Computed values

optB88-vdW gives silver lead bismuth telluride (AgPbBi2Te4) (P2/m) (at 2 GPa) an average DOS within approximately ±0.2 eV of the Fermi level of 0.427 states/eV per atom.

AM05 predicts that vanadium boride (V2B) (I4/mcm) (at 20 GPa) has an average DOS within approximately ±0.2 eV of the Fermi level of 0.572 states/eV per atom.

Experiment gives unstrained MnTe2 (pyrite, Pa-3) an ordered moment of 5 μB (for Mn). r²SCAN+rVV10 predicts that MnTe2 (P63mc) (on the lattice of TiTe2) has an average DOS within approximately ±0.2 eV of the Fermi level of 0.431 states/eV per atom, a near-EF spin polarization of 75.83 % and a largest on-site spin moment of 3.618 μ_B.

DFT-LDA gives the Sc-Pt-In compound ScPt5In2 (I4/mmm) an average DOS within approximately ±0.2 eV of the Fermi level of 0.278 states/eV per atom.

DFT-LDA gives calcium indium antimonide (CaIn2Sb) (P4/mmm) an average DOS within approximately ±0.2 eV of the Fermi level of 0.427 states/eV per atom.

SOGGA predicts that iron platinum selenide (FePtSe) (P-3m1) has an average DOS within approximately ±0.2 eV of the Fermi level of 0.679 states/eV per atom, a near-EF spin polarization of 19.80 % and a largest on-site spin moment of 2.382 μ_B.

HSE06 hybrid DFT predicts that scandium palladium boride (ScPd3B) (Pm-3m) (on the lattice of LaPd3B) has an average DOS within approximately ±0.2 eV of the Fermi level of 0.547 states/eV per atom, an elastic stiffness constant C11 of 131.7 GPa, an elastic stiffness constant C12 of 56.73 GPa and an elastic stiffness constant C44 of -2.63 GPa.

MS2 predicts that Mn (P63/mmc) (at 10 GPa) has an average DOS within approximately ±0.2 eV of the Fermi level of 1.141 states/eV per atom.

DFT-LDA gives the La-Pt-Zn compound LaPt2Zn2 (I4/mmm) an average DOS within approximately ±0.2 eV of the Fermi level of 0.447 states/eV per atom.

DFT-LDA gives FeSi-type CrGe an average DOS within approximately ±0.2 eV of the Fermi level of 0.939 states/eV per atom, a near-EF spin polarization of 35.05 % and a largest on-site spin moment of 0.899 μ_B.

r²SCAN-L gives YPd2Mg3 (P6/mmm) (on the lattice of YNi2Mg3) an average DOS within approximately ±0.2 eV of the Fermi level of 0.568 states/eV per atom.

optPBE-vdW predicts that Pt4Zr4CN (C2/m) has an average DOS within approximately ±0.2 eV of the Fermi level of 0.895 states/eV per atom.